Computed values

Q³ α-cristobalite SiO2(101) surface (4.9 SiOH nm⁻²), band of the O-H stretch of weakly hydrogen-bonded OH bonded to Si (the lower in wavenumber of 2 such; 2 modes per cell) at the reacting site before the step Ru(chd)(CO)3 → Ru(chd)(CO)2* + CO (chd = 1,3-cyclohexadiene), slab model with a cell area of 1.6 nm² by DFT-PBEsol (remark: such values missed their lab check in r2SCAN+rVV10) -> intensity-weighted average harmonic wavenumber 3492 cm^-1